First-principles data

## SrMg2Zn2In2 [R-3m]
r2SCAN meta-GGA results
compression modulus: 44 GPa

## Nb2SnTe4 [P2_1/c]
r2SCAN+rVV10 results
density of states at the Fermi level: 0.028 per eV per atom

## AgAu2Ta [R3m]
r2SCAN meta-GGA results
bare Drude plasma energy: 5.69 eV
smallest eigenvalue of the unscreened plasma frequency tensor: 5.03 eV
lowest-energy plasmon: 11.68 eV
plasmonic quality factor −ε1/ε2 at 633 nm: 0.81
solar absorptivity of the opaque material: 32 %
visible light transmittance of a 10 nm film: 26 %

## K3LiBe2H8 [P-3m1]
r2SCAN meta-GGA results
energy above the hull (EAH): 12 meV/atom
cohesion energy: 2.53 eV/atom
crystallographic density Dx: 1.41 g cm⁻³